crystal & space group & case & method & remark & result \\
\hline
InRu₄Nb₃ & #166 & - & PET-MAD-S 1.6 (machine-learned potential) & - & average volume per atom 16.1 Å3/atom \\
BaP₃ & #14 & - & LDA & - & average volume per atom 23.6 Å3/atom \\
GaTi₃C₂ & #194 & - & PBEsol & - & average volume per atom 12.2 Å3/atom \\
Sn₃HfS₆Se₂ & #156 & under biaxial strain of +3% in the (101̄0) plane & rev-vdW-DF2 & doubtful: the gap is so narrow that the bands may be crossed or inverted & computed minimum direct band gap 0.757 eV \\